When a Si-for-Al substitution (SiAl) (7-fold site) in Al3Cu2Sr (Cmcm) (1/12 substitution) is calculated with r2SCAN+SOC (remark: doubtful: it includes the strain energy of another functional's geometry), the ΔE_sub is 0.19 eV.